First-principles data

Within r²SCAN, La4Ag3Au (space group P4/mmm) is found to have an interband ε_2 at 0.5 eV of 33, an interband ε_2 at 0.75 eV of 27, an interband ε_2 at 1 eV of 22, an interband ε_2 at 1.25 eV of 19, an interband ε_2 at 1.5 eV of 15 and an interband ε_2 at 2 eV of 14.
NiAuBi2 (space group P-3m1) was studied in r²SCAN, where its interband ε_2 at 0.5 eV equals 66, its interband ε_2 at 0.75 eV equals 62, its interband ε_2 at 1 eV equals 66, its interband ε_2 at 1.25 eV equals 49, its interband ε_2 at 1.5 eV equals 31 and its interband ε_2 at 2 eV equals 25.